Calculated properties

1. bare (111)-oriented Ir, band of the skeletal bend at C bonded to three C (mixed with the skeletal bend at CH bonded to two C and Ir; skeletal bend at CH bonded to two C and Pt; one mode per cell) at the reacting site after the step Pt(MeCp)Me3 → Pt(MeCp)Me2* + Me*, supercell cross-section 1.0 nm²: r2SCAN+rVV10 (remark: not checked against measurements; other bonds also changed, which the equation doesn't show; the product may have lower forms) absolute IR intensity A per cell (E-field perpendicular to the surface) 0.6 km/mol
2. Ta segregated to a substitutional site at the Σ5 (210)[001] STGB in fcc Cu, areal density of 1 Ta per 0.14 nm² of interface, extension normal to the interface at 0 K, in-plane cell vectors frozen, 30-site bicrystal, minimum width 3.6 Å, interfaces 12 Å apart, strain relative to the Ta-free bicrystal length, tensile stress positive: RPBE (remark: not fully relaxed) tensile stress at 27% strain 11.3 GPa
3. rhombohedral bismuth selenide (R-3m, no. 166), H_i: HSE06 d_min(H–Se), q = +1 1.48 Å
4. V monomer on Au(100): r2SCAN+rVV10 energy change for site exchange with a surface atom -0.525 eV
5. HZO (HfZrO4) (Pc, no. 7), F_O, on the O sublattice with 1 Hf and 2 Zr neighbours, average bond length 2.11 Å, total magnetization 0 μB for q = +1 and 1 μB for q = 0, in a metastable structure at q = +1: r²SCAN (remark: this method missed its lab check) trap level E_t − E_v (+/0) 4.41 eV, trap depth E_c − E_t (+/0) 0.06 eV
6. tetragonal ruthenium dioxide (RuO2) (P42/mnm, no. 136), N_i, kick-out geometry (lowest energy), N in the O site with the ejected O nearby, 1 O neighbours of N, host O moved off lattice positions, N2(g) reference: r²SCAN (remark: not checked against measurements; run without spin, though r2SCAN would give the crystal moments) energy of solution ΔE_sol (ZPE not included) 3.94 eV, ZPE-corrected solution energy 3.98 eV
7. rhombohedral indium gallium zinc oxide (ZnInGaO4) (R3m, no. 160), Ta_In, modeled as ordered, q = +2 defects at 1E20/cm³, 300 K, single-mode relaxation-time approximation, no phonon scattering by electrons or holes: r2SCAN + T-matrix and Boltzmann transport (remark: this method missed its lab check on dopants that give free carriers; the defect's scattering is probably a little low; the real, disordered material conducts heat much less well) phonon mean free path (MFP) at which cumulative κ reaches 50% of the total 200 nm
8. interstitial H near the interface of SiO2 on relaxed Si0.25Ge0.75(001), 5.7 Å into the amorphous SiO2 from interface 2, bonded to 1 O at charge +1, bonded to 1 Si at charge -1: HSE06 (remark: one site in one model) total spin magnetization in charge state 0 1 μ_B, net atomic charge on the H atom from IAO population analysis, charge state 0 0.00 e, largest Hirshfeld atomic magnetic moment, on H, in charge state 0 0.80 μ_B
9. reaction SiH* → H* + Si* on Si-terminated Mo3Si(110) precovered with 14.8 Si per nm², cell cross-section 1.35 nm^2: r2SCAN+rVV10//rev-vdW-DF2 (remark: the same calculation in rev-vdW-DF2 missed its lab check on clean surfaces' barriers; an adsorbed state may be short-lived; the layer has a lower arrangement that the search missed) forward barrier E_a,fwd, referenced to the adsorbed reactant 0.86 eV
10. splitting of surface-bound SiIN(CH3)2 into surface-bound SiN(CH3)2 and one iodine adatom on the silicon/titanium-terminated (131) face of C54 TiSi2 (a-axis shortest, c-axis longest): harmonic transition-state theory on RPBE//rev-vdW-DF2 (remark: a bond is so stretched that an adsorbate may be little more than its pieces) log10 k_fwd (s⁻¹) at 200 °C 8.7, log10 k_fwd (s⁻¹) at 300 °C 9.4, log10 k_fwd (s⁻¹) at 400 °C 9.9
11. 4H-SiC(0001) surface with each topmost Si atom terminated by one OH group, band of the bend of OH bonded to Si (mixed with the symmetric N-C stretch of CH3 bonded to N; the 3rd highest in wavenumber of 4 such; one mode per cell) at the reacting site after the step O-H* + Hf(NMe2)4 → O-Hf(NMe2)3* + HNMe2, supercell cross-section 1.0 nm²: rev-vdW-DF2 (remark: an idealized termination; the product may have lower forms) harmonic frequency 942 cm^-1
12. monoclinic hafnium oxide, Nb_Hf-La_Hf associate, charge 0, atom: Nb with 7 O at 1.87 to 2.24 Å, part of the defect: PBEsol ΔSCF on r2SCAN geometries (remark: such values missed their lab check, which had only other elements) Nb 3d XPS chemical shift vs. Nb on the Hf site (q = +1) -0.32 eV
13. monoclinic gallium oxide, V_O-Ca_Ga associate, 4 O around the Ga site (mean 1.84 Å) and 3 Ga around the O site (mean 1.91 Å), M = 2 μ_B for charge +3, 1 μ_B for charge +2: HSE06 trap level E_t − E_v (3+/2+) 0.31 eV, trap depth E_c − E_t (3+/2+) 3.90 eV
14. Sc-doped Pbcn HfO2 (6.25 cat.% Sc) with compensating O vacancies on 1.56% of O sites, in-plane lattice fixed to the polar phase's (001) plane at -2% biaxial strain, most stable orientation of this phase, one Hf30Sc2O63 special quasirandom structure: r2SCAN+rVV10 volume/cation 35.84 Å³, mean biaxial stress (tension positive) -3.3 GPa
15. hydroxylated α-Al2O3(1-102), with 4.1 terminal OH and 4.1 bridging OH per nm², reaction O-H* + TiCl4 → O-TiCl3* + HCl (first ligand exchange), slab area 1.22 nm² per cell: rev-vdW-DF2//r2SCAN+rVV10 (remark: not checked against measurements) E(pre-reaction complex) − E(surface) − E(gas-phase reactant) -1.41 eV
16. SiHCl on the Co/Si-terminated CoSi(100) surface at an initial Si adatom coverage of 13.7 nm⁻², cell cross-section 1.17 nm^2: optB88-vdW//rev-vdW-DF2 (remark: the same calculation in rev-vdW-DF2 missed its lab check on clean surfaces) formation energy w.r.t. SiH4(g) + HCl(g) + H2(g) -1.27 eV, adsorption energy difference from the bare surface (positive if weaker) 0.40 eV